First-principles data

1. Mg3FeO4 (Cmmm, orthorhombic): hybrid DFT (HSE06) (remark: not the ground state) CBM effective mass 0.35 m_0
2. RbFeI3 (P63/mmc, hexagonal), up-up-down-down antiferromagnetic order: MS1 magnetization M 0.0 μB/atom
3. C14H14N4O4 (P-1), at 1 GPa: r2SCAN+D3(BJ) a-axis length 4.580 Å, b 8.384 Å, c-axis lattice parameter 8.668 Å, density 1.621 g cm⁻³, avg. NN distance r_NN 1.135 Å, maximum distance from O to its first-shell neighbors 1.222 Å
4. TlLaIn2Cl6 (R3): DFT (r2SCAN) (remark: doubtful: it relaxed to a cell whose proportions differ from the given one's by over 8%) min. optical phonon freq. at Γ (imag. as negative) 34.64 cm-1
5. cesium cyanide (R3m, rhombohedral): DFT-PBEsol calculated electronic band gap 4.4 eV
6. Ga3NP2 (P3m1, trigonal): OFR2 volume per atom 17 Å³/atom
7. Co2WSi3 (P-4m2), +1.6% biaxial strain in the (001) plane, other dimensions held: DFT (r2SCAN) E_strain 10.15 meV atom⁻¹, half-trace of the in-plane stress tensor (compression negative) 7.425 GPa
8. CoAg2Cu2 (I4/mmm, tetragonal): DFT-PBEsol single-crystal elastic constant C44 73.76 GPa, Hill-averaged Poisson ratio 0.363, aggregate compressional wave velocity V_P 4.585 km/s, speed of sound (shear waves, polycrystal) 2.124 km/s, θ_D from the mean sound velocity 300.6 K
9. scandium aluminate perovskite: hybrid DFT (HSE06) calculated electronic band gap 6.5 eV
10. AuAgIn2 (P3m1), at 2 GPa: DFT (r2SCAN) volume per atom 21 Å³/atom
11. Sr4PBiS (I4mm, tetragonal): v2-sregTM CBM effective mass 0.13 m_0
12. Zr3NbAl2C2 (P-3m1, trigonal): PBEsol+DMFT largest paramagnetic-state d-shell local moment at long times 0.081 Bohr magnetons, max. instantaneous d moment 1.700 Bohr magnetons, effective mass enhancement 1.021